First-principles data

A neutral Mg vacancy (next to 2 Bi, 4 Mg and 6 Sn) in Mg6Sn5Bi in C2/m (24-atom cell, from the pure elements) was studied in r²SCAN+rVV10 (remark: doubtful: it includes the strain energy of another functional's geometry), where its formation energy equals 0.3 eV. Within HSE06, Ru substituting for Rh (next to 6 Al and 3 U) in URhAl in P-62m (16.7% Ru) is found to have a density of states within about 0.4 eV of the Fermi level of 0.547 states/eV per atom, a spin polarisation near the Fermi level of 8.84 %, a net spin moment of the cell of 13.65 μB and a largest spin moment on one atom of 1.985 μB. A (10-10) slab of Zr3NiCu2Al3 in P-62m (film thickness 16.9 Å) was studied in PBEsol, where its work function equals 3.5 eV. Within HSE06, Sb substituting for Cd (site 1 of 3) in Cd3In2GeO8 in P1 (1 in 6) (remark: doubtful: it includes the strain energy of another functional's geometry) is found to have a substitution energy of 1.0 eV.